compound & symmetry & case & method & remark & result \\
\hline
pristine NiAl(110) & - & surface Ni atom (bonded to 6 Al and 4 Ni, and to O of the adsorbate; 0.2 Å below the adsorbate-free surface's top heavy atom) beside intact adsorbed OH, adsorbate coverage of 1.08 per nm² & r²SCAN on r²SCAN+rVV10 geometries & - & Q_Bader of Ni (ground state) -1.35 e; q_Bader(Ni) with the core hole (hole charge included) -0.64 e \\
bare NiSi(010), in the setting Pnma, whose b is the shortest axis & - & surface Ni atom (bonded to 4 Si, and to Cl of the adsorbate; 0.2 Å above the adsorbate-free surface's top heavy atom; one of 2 alike) beside intact adsorbed SiCl4, coverage 0.89 per nm² & r²SCAN on r²SCAN+rVV10 geometries & the thin slab distorts; the surface is metastable, as it has a lower form; at best metastable, as a reacted form is lower & Q_Bader of Ni (ground state) -0.31 e; q_Bader(Ni) with the core hole (hole charge included) 0.05 e; range (max − min) of Ni 2p3/2 shifts over like atoms in the initial-state approximation 0.06 eV \\
one Ni atom on free-standing single-layer 1H-MoS2 with 2 S vacancies at nearest separation across the two faces, at +2% (tensile) biaxial strain & - & at the relaxed adatom position & r²SCAN+rVV10 & - & Q_B(Ni) -0.01 e; local magnetic moment on the Ni atom from Hirshfeld partitioning 0.00 μ_B; total spin magnetic moment 0 μ_B; nearest-neighbour Ni–Mo distance 2.47 Å \\
single Ni atom inserted into an amorphous SiCN:H network with 39 at.% H & - & charge state 0, averaged over the lowest-energy site in each cell & DFT-r2SCAN & the glass is a bond-switching model & Q_B(Ni) -0.09 e; total spin magnetic moment 0 μ_B \\
TiB2 & P6/mmm, no. 191 & interstitial Ni diffusion & DFT-r2SCAN & - & Bader charge on Ni in the most stable configuration -0.42 e; magnetic moment of the nickel atom in the minimum-energy configuration 0.0 μ_B; ΔV_rel (ground state) 15.8 Å³; d_min(Ni-B) in the lowest-energy configuration 1.89 Å; d_min(Ni-Ti) in the lowest-energy configuration 2.01 Å \\
TiSi2 & Fddd, no. 70 & interstitial Ni diffusion, lattice parameters a < b < c & DFT-r2SCAN & - & Bader charge on Ni in the most stable configuration -2.03 e; magnetic moment of the nickel atom in the minimum-energy configuration 0.0 μ_B; ΔV_rel (ground state) 15.8 Å³; d_min(Ni-Si) in the lowest-energy configuration 2.06 Å; d_min(Ni-Ti) in the lowest-energy configuration 2.55 Å \\
W2C & P-31m & Ni migration by the interstitial mechanism & DFT-r2SCAN & - & Bader charge on Ni in the most stable configuration -0.34 e; magnetic moment of the nickel atom in the minimum-energy configuration 0.0 μ_B; ΔV_rel (ground state) 9.1 Å³; d_min(Ni-C) in the lowest-energy configuration 2.10 Å; d_min(Ni-W) in the lowest-energy configuration 2.41 Å \\
CoSi2 & Fm-3m & Ni migration by the vacancy mechanism, on Co's site, paired with a vacancy of Co & DFT-r2SCAN & - & Bader charge on Ni in the most stable configuration -1.14 e; magnetic moment of the nickel atom in the minimum-energy configuration 0.0 μ_B; ΔV_rel (ground state) -3.0 Å³; d_min(Ni-Si) in the lowest-energy configuration 2.32 Å \\
single Ni atom on freestanding 1H-WSe2 monolayer with two adjacent Se column vacancies (four Se atoms missing) & - & at the relaxed adatom position & r²SCAN+rVV10 & - & Q_B(Ni) -0.09 e; local magnetic moment on the Ni atom from Hirshfeld partitioning 0.00 μ_B; total spin magnetic moment 0 μ_B; nearest-neighbour Ni–W distance 2.39 Å \\
lone nickel atom on a free-standing one-layer h-BN membrane with a 21.8° pentagon/heptagon tilt grain boundary of the B-B bonded type & - & adatom arriving from the upper side, at its relaxed position & r²SCAN+rVV10 & - & Q_B(Ni) -0.18 e; local magnetic moment on the Ni atom from Hirshfeld partitioning 0.00 μ_B; total spin magnetic moment 0 μ_B; nearest-neighbour Ni–B distance 1.86 Å \\